Task: estimate the TM result for Sc2OS2 [P4/nmm] ((001) in-plane biaxial strain of +3.6%, no out-of-plane cell relaxation).
Answer: E_strain 30.39 meV per atom and mean in-plane stress (negative in compression) 7.590 GPa

Task: estimate the DFT (r2SCAN) result for In2Ti2O7 [C2/m] ((001)-plane biaxial strain: -1%).
Answer: E_strain 2.056 meV per atom and mean in-plane stress (negative in compression) -2.194 GPa

Q: What does PET-OMAD-S (machine-learned potential) give for Ta5Cr2 [R-3m] ((0001) in-plane biaxial strain of +1.5%, no out-of-plane cell relaxation)?
A: The E_strain is 9.036 meV per atom and the mean in-plane stress (negative in compression) is 5.933 GPa.

Q: What does rev-vdW-DF2 give for GeAs2Te4 [R-3m] (-2% uniaxial strain along [11-20])?
A: The E_strain is 2.500 meV per atom and the uniaxial stress σ (positive in tension) is -1.444 GPa.

Task: estimate the SevenNet-l3i5 (machine-learned potential) result for D022 TaPd3 [I4/mmm] ((110)-plane biaxial strain: +1%).
Answer: E_strain 2.672 meV per atom and mean in-plane stress (negative in compression) 2.741 GPa

Q: What does DFT (PBEsol) give for InMn2Rh3 [P4/mmm] (uniaxial strain ε = +0.8% along [001])?
A: The E_strain is 0.496 meV per atom and the uniaxial stress σ (positive in tension) is 1.246 GPa.

Task: estimate the PET-OMat-S (machine-learned potential) result for Ti2WAl2 [C2/m] ((001) in-plane biaxial strain of +2.4%, no out-of-plane cell relaxation).
Answer: E_strain 17.73 meV per atom and mean in-plane stress (negative in compression) 6.919 GPa

Task: estimate the MACE-MPA-0 (machine-learned potential) result for KAg3CdC6N6 [P312] ((0001)-plane biaxial strain: +0.5%) (remark: doubtful: it relaxed to a cell whose proportions differ from the given one's by over 8%).
Answer: E_strain 0.051 meV per atom and mean in-plane stress (negative in compression) 0.075 GPa

Task: estimate the DFT (PBEsol) result for Co2Sn3 [P-4c2] ((001)-plane biaxial strain: +2%) (remark: doubtful).
Answer: E_strain 8.838 meV per atom

Q: What does SevenNet-l3i5 (machine-learned potential) give for Co2Ni3Pd3 [P2/m] (+1% uniaxial strain along [010])?
A: The E_strain is 0.609 meV per atom and the uniaxial stress σ (positive in tension) is 1.501 GPa.

Q: What does MACE-MPA-0 (machine-learned potential) give for La4CoBiSb [Amm2] (uniaxial strain ε = -1.5% along [100])?
A: The E_strain is 1.418 meV per atom and the uniaxial stress σ (positive in tension) is -1.046 GPa.

Q: What does DFT (PBEsol) give for Ba3SrTaNbO9 [P3m1] ((0001)-plane biaxial strain: +1%)?
A: The E_strain is 1.596 meV per atom and the mean in-plane stress (negative in compression) is 1.770 GPa.

Q: What does DFT (r2SCAN) give for CuCoSnSe4 [Imma] (+3% biaxial strain in the (001) plane, other dimensions held)?
A: The E_strain is 18.64 meV per atom and the mean in-plane stress (negative in compression) is 4.405 GPa.

Task: estimate the r²SCAN+D3(BJ) result for SrBi2O4 [C2/m] ((100)-plane biaxial strain: -1%).
Answer: E_strain 1.297 meV per atom and mean in-plane stress (negative in compression) -0.920 GPa

Q: What does DFT (PBEsol) give for scheelite-type potassium pertechnetate ((001) in-plane biaxial strain of +1.6%, no out-of-plane cell relaxation)?
A: The E_strain is 0.656 meV per atom and the mean in-plane stress (negative in compression) is 0.732 GPa.

Q: What does DFT (r2SCAN) give for LaTeSe2O [P4/nmm] (+1.5% biaxial strain in the (001) plane) (remark: doubtful)?
A: The E_strain is 5.401 meV per atom.

Q: What does DFT (r2SCAN) give for hafnium oxysulfide [P2_13] (uniaxially strained by +3% along [001], zero transverse strain)?
A: The E_strain is 9.535 meV per atom and the uniaxial stress σ (positive in tension) is 6.519 GPa.

Task: estimate the DFT (r2SCAN) result for In5As3S3 [Pmm2] ((010)-plane biaxial strain: +1.2%).
Answer: E_strain 1.996 meV per atom and mean in-plane stress (negative in compression) 0.964 GPa

Task: estimate the PET-OMat-S+D3(BJ) (machine-learned potential) result for Bi4S3Te3 [Cm] ((0001)-plane biaxial strain: +1.5%).
Answer: E_strain 2.756 meV per atom and mean in-plane stress (negative in compression) 1.022 GPa

Task: estimate the MACE-MPA-0 (machine-learned potential) result for alpha-iron ((110)-plane biaxial strain: +2%).
Answer: E_strain 11.07 meV per atom and mean in-plane stress (negative in compression) 7.179 GPa

Q: What does r²SCAN+D3(BJ) give for ScSiSe3 [R-3] (+3% biaxial strain in the (0001) plane)?
A: The E_strain is 16.24 meV per atom and the mean in-plane stress (negative in compression) is 3.524 GPa.

Task: estimate the MACE-MPA-0+D3(BJ) (machine-learned potential) result for WAlO4 [C2/m] (+2.4% biaxial strain in the (001) plane) (remark: doubtful).
Answer: E_strain 9.411 meV per atom and mean in-plane stress (negative in compression) 6.102 GPa

Q: What does PET-OMAD-S (machine-learned potential) give for In3BN2P2 [P3m1] ((0001)-plane biaxial strain: -1.2%)?
A: The E_strain is 2.733 meV per atom and the mean in-plane stress (negative in compression) is -2.208 GPa.

Q: What does PET-OMat-S (machine-learned potential) give for gadolinium ditelluride [P4/nmm] (uniaxial strain ε = +2% along [001])?
A: The E_strain is 3.010 meV per atom and the uniaxial stress σ (positive in tension) is 1.538 GPa.

Q: What does DFT (r2SCAN) give for C40 vanadium disilicide [P6_222] ((11-20)-plane biaxial strain: +1%) (remark: doubtful)?
A: The E_strain is 3.728 meV per atom.

Task: estimate the EAM (force field) result for Ag5Au2 [I4/mmm] (-1% biaxial strain in the (100) plane).
Answer: E_strain 1.697 meV per atom and mean in-plane stress (negative in compression) -1.625 GPa

Task: estimate the MACE-MPA-0 (machine-learned potential) result for CrCo7 [P4/mmm] (+1.5% biaxial strain in the (001) plane).
Answer: E_strain 3.905 meV per atom and mean in-plane stress (negative in compression) 3.639 GPa

Q: What does DFT (r2SCAN) give for IrSiP [Pmn21] (+0.75% biaxial strain in the (010) plane)?
A: The E_strain is 1.920 meV per atom and the mean in-plane stress (negative in compression) is 2.715 GPa.

Task: estimate the PET-OMat-S (machine-learned potential) result for AlB2-type chromium diboride [P6/mmm] ((0001)-plane biaxial strain: -1.5%).
Answer: E_strain 5.002 meV per atom and mean in-plane stress (negative in compression) -6.698 GPa

Q: What does MACE-MPA-0 (machine-learned potential) give for KHBr2 [I4/mcm] (+3% shear, axes [001] and [100])?
A: The E_strain is 0.371 meV per atom and the shearing stress (τ) is 0.137 GPa.

Task: estimate the PET-OMat-S (machine-learned potential) result for W2MoSiC4 [P3m1] (-2% biaxial strain in the (0001) plane).
Answer: E_strain 9.338 meV per atom and mean in-plane stress (negative in compression) -6.328 GPa

Task: estimate the DFT (r2SCAN) result for pre-perovskite lead titanate (uniaxial strain ε = -2.4% along [001]).
Answer: E_strain 4.487 meV per atom and uniaxial stress σ (positive in tension) -3.956 GPa